According to r²SCAN, orthorhombic MgZr2Rh2 (space group Immm) has a density of electronic states at ε_F of 0.70 per eV per atom.
According to r²SCAN, hexagonal V3SiC2 (space group P6_3/mmc) has a density of electronic states at ε_F of 0.64 per eV per atom.
At the r²SCAN level, Zr2Fe2Co15 (space group R-3m) shows a density of electronic states at ε_F of 0.76 per eV per atom.
At the r²SCAN level, orthorhombic Sr2MgAu2 (space group Immm) shows a density of electronic states at ε_F of 0.45 per eV per atom.